Cu2ZrS3 (C2/m), electrons | r2SCAN+SOC (remark: The undoped crystal's own electrons and holes change the coefficient by 10 μV/K or more up to 10¹⁸ per cm³ at 600 K and up to 10¹⁹ at 900 K, and the second set's often at heavier doping and lower temperature too. Those values hang on the gap, and on giving electrons and holes the same relaxation time. r2SCAN usually makes a gap too narrow. HSE06 gives these bands a gap of 1.39 eV) | maximum power factor per unit relaxation time (PF/τ) at 300 K 6.0 ×10¹⁰ W/(m K² s) | maximum power factor per unit relaxation time (PF/τ) at 600 K 16 ×10¹⁰ W/(m K² s) | maximum power factor per unit relaxation time (PF/τ) at 900 K 23 ×10¹⁰ W/(m K² s)